Simulation summary

With r2SCAN, we obtain for orthorhombic Ta<sub>2</sub>MoN<sub>5</sub> in No. 63 a D<sub>calc</sub> of 8.73 g/cc, an energy above the lowest-energy combination of other phases of 139 meV atom⁻¹, an E<sub>coh</sub> of 6.56 eV atom⁻¹ and a density of states at the Fermi level of 0.23 per eV per atom.
With r2SCAN, we obtain for monoclinic Al<sub>7</sub>C in No. 10 a D<sub>calc</sub> of 2.73 g/cc, an energy above the lowest-energy combination of other phases of 80 meV atom⁻¹, an E<sub>coh</sub> of 4.08 eV atom⁻¹ and a density of states at the Fermi level of 0.26 per eV per atom.
With r2SCAN, we obtain for rhombohedral Ca<sub>2</sub>Mg<sub>4</sub>NiS<sub>7</sub> in No. 166 a D<sub>calc</sub> of 2.94 g/cc, an energy above the lowest-energy combination of other phases of 65 meV atom⁻¹ and an E<sub>coh</sub> of 4.26 eV atom⁻¹.
Calculations on tetragonal Ti<sub>2</sub>TaVN<sub>6</sub> in No. 99 with PBEsol yield a D<sub>calc</sub> of 4.85 g/cc.
Calculations on tetragonal Co<sub>4</sub>CuC<sub>4</sub> in No. 87 with r2SCAN yield a D<sub>calc</sub> of 6.43 g/cc, an energy above the lowest-energy combination of other phases of 592 meV atom⁻¹, an E<sub>coh</sub> of 5.33 eV atom⁻¹ and a density of states at the Fermi level of 0.62 per eV per atom.
With r2SCAN+rVV10, we obtain for monoclinic SrCoMoN<sub>3</sub> in No. 14 a D<sub>calc</sub> of 5.33 g/cc, an energy above the lowest-energy combination of other phases of 109 meV atom⁻¹ and an E<sub>coh</sub> of 5.17 eV atom⁻¹.
Calculations on orthorhombic LiNiMo<sub>2</sub>N<sub>4</sub> in No. 57 with PBEsol yield a D<sub>calc</sub> of 7.19 g/cc, an energy above the lowest-energy combination of other phases of 63 meV atom⁻¹ and a density of states at the Fermi level of 0.39 per eV per atom.
Experiment gives LiMn2O4 (spinel, Fd-3m) a density of 4.2 g/cm³ (theoretical (X-ray) density). With r2SCAN+U, we obtain for cubic LiMn<sub>2</sub>O<sub>4</sub> in No. 198 a D<sub>calc</sub> of 4.30 g/cc and an energy above the lowest-energy combination of other phases of 5 meV atom⁻¹.
With r2SCAN, we obtain for tetragonal WNi<sub>4</sub> in No. 87 a D<sub>calc</sub> of 12.24 g/cc, an energy above the lowest-energy combination of other phases of -7 meV atom⁻¹, an E<sub>coh</sub> of 5.38 eV atom⁻¹ and a density of states at the Fermi level of 0.87 per eV per atom.
With r2SCAN+U, we obtain for cavoite (CaV<sub>3</sub>O<sub>7</sub>) a D<sub>calc</sub> of 3.53 g/cc and an energy above the lowest-energy combination of other phases of 1 meV atom⁻¹.
With r2SCAN+rVV10, we obtain for triclinic NdAlBi<sub>2</sub> in No. 2 a D<sub>calc</sub> of 8.72 g/cc and a density of states at the Fermi level of 0.352 per eV per atom.
With r2SCAN, we obtain for monoclinic Cs<sub>5</sub>Au<sub>5</sub>HgBi<sub>4</sub> in No. 10 a D<sub>calc</sub> of 7.01 g/cc and an E<sub>coh</sub> of 2.40 eV atom⁻¹.
With r2SCAN, we obtain for orthorhombic YSi<sub>2</sub>N<sub>3</sub> in No. 63 a D<sub>calc</sub> of 4.16 g/cc, an energy above the lowest-energy combination of other phases of 228 meV atom⁻¹ and an E<sub>coh</sub> of 5.86 eV atom⁻¹.
Calculations on MnRuO3(SO4) in P-3 with r2SCAN+U+rVV10 yield a D<sub>calc</sub> of 4.55 g/cc, an energy above the lowest-energy combination of other phases of 84 meV atom⁻¹ and a density of states at the Fermi level of 0.13 per eV per atom.
With r2SCAN+rVV10, we obtain for monoclinic Te<sub>2</sub>S in No. 5 a D<sub>calc</sub> of 5.31 g/cc, an energy above the lowest-energy combination of other phases of 19 meV atom⁻¹ and an E<sub>coh</sub> of 2.68 eV atom⁻¹.
With r2SCAN+rVV10, we obtain for Mg2VSe4F in Pnnm a D<sub>calc</sub> of 3.62 g/cc, an energy above the lowest-energy combination of other phases of 237 meV atom⁻¹ and an E<sub>coh</sub> of 3.90 eV atom⁻¹.